MgWRh2 in #123 (+1.5% equibiaxial strain in (100)) was studied in HSE06 (remark: without LO-TO splitting), where its highest-frequency Γ mode without LO–TO splitting equals 271 1/cm.